{"compound": "amorphous HfO2 with 6.7×10¹⁴ OH/cm²", "system": "reaction [C3H4F3S]* + HfCl4 → Cl* + [C3H4F3S]HfCl3 at a full inhibitor layer of CF3C2H4SH (bound by CF3C2H4SH + OH* → C3H4SF3* + H2O; 3.3 per nm²), less one molecule per cell,, 1.19 nm² slab cell, gas phase at 10 Pa", "method": "transition-state theory on rev-vdW-DF2//r²SCAN+rVV10", "remark": "not checked against measurements; from a constrained structure, not a true saddle; in the adsorbed product the ligand only bridges to the surface; one patch of a glass that a learned potential made; the constraint may raise the top; the products lie above the transition state; with estimated vibrations", "log10 of net reaction events per site per second at 150 °C, disregarding competing reactions": -6.4, "log10 of net reaction events per site per second at 250 °C, disregarding competing reactions": -3.5, "log10 of net reaction events per site per second at 350 °C, disregarding competing reactions": -2.9}
{"compound": "pristine Ru(0001)", "system": "reaction Ru(acac)3 → C15H20O6Ru* + H* (by C-H scission; Ru(acac)3 = tris(acetylacetonato)ruthenium) at a full inhibitor layer of acetic acid (bound by AcOH → C2H3O2* + ½ H2; 7.6 per nm²), 1.57 nm² slab cell, gas phase at 10 Pa", "method": "transition-state theory on r²SCAN+rVV10", "remark": "not checked against measurements; a higher saddle may lie on the way; a product has no bond to the surface, and might desorb; assumes that the H is carried off; the inhibitors move aside, over an unknown barrier; with estimated vibrations", "log10 of net reaction events per site per second at 150 °C, disregarding competing reactions": -31.2, "log10 of net reaction events per site per second at 250 °C, disregarding competing reactions": -26.5, "log10 of net reaction events per site per second at 350 °C, disregarding competing reactions": -23.3}
{"compound": "pristine W(110)", "system": "reaction MoCl5 → MoCl4* + Cl* at a full inhibitor layer of benzoic acid (bound by PhCOOH → C7H5O2* + ½ H2; 2.0 per nm²), less one molecule per cell,, 1.48 nm² slab cell, gas phase at 10 Pa", "method": "transition-state theory on rev-vdW-DF2//r²SCAN+rVV10", "remark": "not checked against measurements; from a constrained structure, not a true saddle; the product can fall back, so it assumes a further step that takes 1 s; with estimated vibrations", "log10 of net reaction events per site per second at 250 °C, disregarding competing reactions": 1.9, "log10 of net reaction events per site per second at 400 °C, disregarding competing reactions": 1.6, "log10 of net reaction events per site per second at 550 °C, disregarding competing reactions": 1.5}
{"compound": "dried non-crystalline SiO2 featuring exposed, strained Si sites and free OH groups at an areal density of 1.4 nm⁻²", "system": "reaction HfCl4 → HfCl3* + Cl*, 1.45 nm² slab cell, gas phase at 10 Pa", "method": "transition-state theory on rev-vdW-DF2//r²SCAN+rVV10", "remark": "this method missed its lab check on sticking probabilities; one patch of a glass that a learned potential made; other bonds change too; the slab has a lower form; with estimated vibrations", "log10 of net reaction events per site per second at 150 °C, disregarding competing reactions": -3.4, "log10 of net reaction events per site per second at 250 °C, disregarding competing reactions": -1.3, "log10 of net reaction events per site per second at 350 °C, disregarding competing reactions": -1.1, "log10 of net reaction events per site per second at 450 °C, disregarding competing reactions": -1.0}
{"compound": "pristine TiN(100)", "system": "reaction [C8H17S]* + Mo(CO)6 → [C8H17S]Mo(CO)5* + CO at a full inhibitor layer of 1-octanethiol (bound by OctSH → C8H17S* + ½ H2; 5.6 per nm²), less one molecule per cell,, 1.78 nm² slab cell, gas phase at 10 Pa", "method": "transition-state theory on r²SCAN+rVV10", "remark": "not checked against measurements; from a constrained structure, not a true saddle; its electronic state is in doubt; the final products' energy is unknown; the reference layer relaxed to a lower form; with estimated vibrations", "log10 of net reaction events per site per second at 150 °C, disregarding competing reactions": -33.8, "log10 of net reaction events per site per second at 250 °C, disregarding competing reactions": -27.7, "log10 of net reaction events per site per second at 350 °C, disregarding competing reactions": -23.6}
{"compound": "pristine Cu(111)", "system": "reaction [C6H6N]* + TiI4 → I* + [C6H6N]TiI3 at a full inhibitor layer of aniline (bound by aniline → C6H6N* + ½ H2; 5.4 per nm²), 1.48 nm² slab cell, gas phase at 10 Pa", "method": "transition-state theory on rev-vdW-DF2//r²SCAN+rVV10", "remark": "not checked against measurements; a lower path may exist; from a constrained structure, not a true saddle; the final products' energy is unknown; with estimated vibrations", "log10 of net reaction events per site per second at 250 °C, disregarding competing reactions": -58.5, "log10 of net reaction events per site per second at 400 °C, disregarding competing reactions": -45.6, "log10 of net reaction events per site per second at 550 °C, disregarding competing reactions": -37.4}